First-principles data

When the (001) face of YZr4N4 (I4/m) (6.8 Å thick film) is calculated with r2SCAN, the E_vac − EF is 2.23 eV.
When the (110) face of MnPd3Al4 (P4/mmm) (10.5 Å thick film) is calculated with r2SCAN (remark: doubtful), the E_vac − EF is 4.75 eV.
When the (110) face of V5Cr3 (P4/mmm) (10.2 Å thick film) is calculated with r2SCAN, the E_vac − EF is 4.86 eV.
When the (110) face of ordered Hf0.75Zr0.25Fe (P4/mmm) (11.0 Å thick film) is calculated with WC, the E_vac − EF is 3.88 eV.
When the (010) surface of La2PtGa (P21/m) (6.5 Å film) is calculated with r2SCAN, the E_vac − EF is 3.12 eV.
When a (010) film of Nb3Mo2Ru (about 14 Å thick ({110} on the underlying cubic axes), with Co for the outermost Ru) is calculated with r2SCAN (remark: doubtful), the E_vac − EF is 4.29 eV.
When the (100) face of Ca6ZnGa (I4/mmm) (10.5 Å thick film) is calculated with r2SCAN, the E_vac − EF is 2.92 eV.
We ran WC on the (0001) face of Ru3Co (P63/mmc) (8.3 Å thick film) and found that its E_vac − EF is 5.23 eV.